Computed values

cubic SrMnIn₃ in Pm-3m, +2% uniaxial strain along [001], other dimensions held by HLE16 -> magnetic moment per atom 0.00 μ_B/atom